First-principles data

dicobalt hexacarbonyl tert-butylacetylene adsorbed on 4H-SiC(0001), with one H on each top Si atom, coverage 0.64 per nm², intact | HSE06-D3//r²SCAN+rVV10 (remark: not checked against measurements) | adsorption energy (negative if bound): -0.81 eV
acetic acid adsorbed on fluorinated anatase TiO2(101), with 5.2 terminal F and 5.2 bridging F per nm², 0.86 intact molecules per nm² | RPBE-D3//r²SCAN+rVV10 (remark: not checked against measurements) | adsorption energy (negative if bound): -0.29 eV
AlMe3 adsorbed on amorphous Si3N4 with 4.3 F and 4.3 NH per nm², 0.86 intact molecules per nm² | HSE06-D3//r²SCAN+rVV10 (remark: not checked against measurements; one small patch, and a learned potential made the glass; counts from the monomer, though the vapour can be largely dimers; the surface is metastable, as it has a lower form) | adsorption energy (negative if bound): -1.17 eV
Si(OEt)4 adsorbed on bare InP(110), 0.68 intact molecules per nm² | rev-vdW-DF2//r²SCAN+rVV10 (remark: the same calculation in r2SCAN+rVV10 missed its lab check) | adsorption energy (negative if bound): -1.17 eV
trisilylamine adsorbed on bare MgO(100), 0.71 intact molecules per nm² | RPBE-D3//r²SCAN+rVV10 (remark: not checked against measurements; at best metastable, as a reacted form is lower in r2SCAN+rVV10) | adsorption energy (negative if bound): -1.36 eV
CO adspecies on the Al termination of RuAl(100) | optB88-vdW//rev-vdW-DF2 (remark: the same calculation in rev-vdW-DF2 missed its lab check) | adsorption energy (negative if bound): -0.88 eV | formation energy (against CH4(g), H2O(g) and H2(g)): 1.76 eV
trifluoroacetylacetone (enol) adsorbed on Si(100)-(2×1), with one OH and one H on each dimer, and every OH on the same side of the row, 0.85 intact molecules per nm² | ωB97M-V//r²SCAN+rVV10 (remark: not checked against measurements; at best metastable, as a reacted form is lower in r2SCAN+rVV10) | adsorption energy (negative if bound): -0.72 eV
O2 adsorbed on bare W(110), coverage 0.88 per nm², intact | RPBE (remark: the same calculation in r2SCAN+rVV10 missed its lab check; at best metastable, as a reacted form is lower in r2SCAN+rVV10) | adsorption energy (negative if bound): -1.21 eV
IrF6 adsorbed on Ir(211) | r²SCAN+rVV10//rev-vdW-DF2 (remark: the same calculation in rev-vdW-DF2 missed its lab check; some starts fell apart, so it may be short-lived) | adsorption energy (negative if bound): -3.47 eV | formation energy (against Ir(s), HF(g) and H2(g)): 2.43 eV
Mo(N(CH3)2)4 adsorbed on Si-terminated tetragonal MoSi2(112) precovered with 15.7 Si per nm², 1.65 nm² cell | optB88-vdW//rev-vdW-DF2 (remark: the same calculation in rev-vdW-DF2 missed its lab check on clean surfaces; the surface itself rearranges; the layer rearranges into a lower form than its reference; an adsorbed state may be short-lived; the search may have missed a lower arrangement of the layer; the layer is metastable) | adsorption energy (negative if bound): -3.36 eV
adsorbed Si2H6 on the Si termination of C49-TiSi2(021) (indexed with a < c < b) | r²SCAN+rVV10//rev-vdW-DF2 (remark: the same calculation in rev-vdW-DF2 missed its lab check) | adsorption energy (negative if bound): -0.34 eV | formation energy (against SiH4(g) and H2(g)): -0.22 eV
CF2 on an unpassivated Ge(100) wafer surface, p(2×2) with buckled dimers, 0.78 intact molecules per nm² | RPA@PBEsol//r²SCAN+rVV10 (remark: not checked against measurements) | adsorption energy (negative if bound): -1.39 eV
H2O adsorbed on a bare NiSi(010) slab, Pnma convention with the shortest lattice constant along b, 0.89 intact molecules per nm² | r²SCAN+rVV10 (remark: not checked against measurements; the thin slab distorts; the surface is metastable, as it has a lower form) | adsorption energy (negative if bound): -0.81 eV
Hdmap adsorbed on Al-terminated θ-CuAl2(001), Hdmap: 1-dimethylamino-2-propanol | RPBE//rev-vdW-DF2 (remark: the same calculation in rev-vdW-DF2 missed its lab check) | adsorption energy (negative if bound): -0.09 eV | formation energy (against CH4(g), H2O(g), NH3(g) and H2(g)): 5.55 eV
AlEt3 adsorbed on hydroxylated wurtzite ZnO(10-10), with 3.0 terminal OH, 3.0 bridging OH and 3.0 H2O per nm², 0.75 intact molecules per nm² | ωB97M-V//r²SCAN+rVV10 (remark: not checked against measurements; counts from the monomer, though the vapour can be largely dimers; a bond of the surface opens) | adsorption energy (negative if bound): -1.81 eV
C2H4 adsorbed on amorphous Al2O3 with 7.2 OH per nm², coverage 0.90 per nm², intact | HSE06-D3//r²SCAN+rVV10 (remark: not checked against measurements; one small patch, and a learned potential made the glass; the surface is metastable, as it has a lower form) | adsorption energy (negative if bound): -0.47 eV